diamond cubic elemental silicon [Fd-3m, cubic], complex formed by Na at an interstitial site and Au on a lattice site, charge state -1, total spin 1/2, approximate point group C1 / r²SCAN on HSE06 geometries / net unpaired spin on all gold atoms combined 0.18 electrons / net unpaired spin on all sodium atoms combined 0.01 electrons / net unpaired spin on all silicon atoms combined 0.81 electrons
amorphous In-Ga-Zn oxide (In:Ga:Zn = 1:3:6), In atom (bonded to 6 O at 2.10 to 2.36 Å), defect-free, quenched sample 8 / r²SCAN with semicore states (remark: such values missed their lab check, which had only other elements; a learned potential made the glass; the sign means little, as η is near 1) / ¹¹⁵In C_Q -205 MHz